Calculated properties

first intermediate in the aqueous cleavage of the Zn-O bond of Zn(OH)(H2O)2-OSn(OH)3 (a cluster model of an oxide of In, Ga, Zn or Sn, such as IGZO or ITO) by H2O2 (keeping its O-O bond), 3 further explicit waters, etchant at 1 mol/L, a path on which the metal first binds the new group; at this point: with the bond whole and a new group other than water on the metal | B3LYP-D4/C-PCM | r(Zn–O_leaving): 2.023 angstrom